With evGW@r2SCAN, we obtain for orthorhombic CaKClBr2 (space group Cmcm) a theoretical band gap of 8.41 eV.